Simulation summary

* tetragonal ordered Sc<sub>0.8</sub>Ga<sub>0.2</sub>N (I4/m): PBEsol (remark: doubtful) m<sub>e</sub>* 0.34 mₑ
* trigonal AuYTe<sub>2</sub> (P3m1): r2SCAN m<sub>e</sub>* 0.06 mₑ
* Mg2CdZnO4 (Pmm2): PBEsol m<sub>e</sub>* 0.24 mₑ
* MgCdSn2O4 (Pm): PBE m<sub>e</sub>* 0.49 mₑ
* rhombohedral ordered In<sub>0.5</sub>Ga<sub>0.5</sub>S (R3m): PBE+D3(BJ) m<sub>e</sub>* 0.16 mₑ
* trigonal SnTiS<sub>4</sub> (P3m1), lattice parameters set to SnGeS<sub>4</sub> values: r2SCAN m<sub>e</sub>* 0.89 mₑ
* Y3SiN4Br (P-43m), +4.5% shear strain between [110] and [001]: PBE (remark: doubtful) m<sub>e</sub>* 1.17 mₑ
* Sc5GaN6 (P-3m1): PBE (remark: doubtful: the gap is so narrow that the bands may be inverted) m<sub>e</sub>* 0.29 mₑ
* trigonal HfSnS<sub>4</sub> (P-3m1): LDA (VWN) m<sub>e</sub>* 0.43 mₑ
* monoclinic Li<sub>4</sub>YTaO<sub>6</sub> (C2), +0.8% uniaxial deformation along [100]: PBEsol m<sub>e</sub>* 0.83 mₑ
* monoclinic ordered Ga<sub>0.875</sub>In<sub>0.125</sub>As (Pm): r2SCAN m<sub>e</sub>* 0.05 mₑ
* 2H-aluminium nitride, -1% uniaxial deformation along [0001]: PBEsol m<sub>e</sub>* 0.30 mₑ
* orthorhombic AlPb<sub>2</sub>NbO<sub>6</sub> (Pmm2): PBEsol (remark: doubtful) m<sub>e</sub>* 1.06 mₑ
* monoclinic SnWO<sub>5</sub> (Cm), under 5 GPa: PBEsol m<sub>e</sub>* 1.63 mₑ
* ScInAlN3 (P-3m1), P-3m1 order with 17% unlike pairs: PBEsol m<sub>e</sub>* 0.52 mₑ
* monoclinic ordered Mg<sub>0.5</sub>Hg<sub>0.25</sub>Zn<sub>0.25</sub>S (Cm): PBE+D3 m<sub>e</sub>* 0.19 mₑ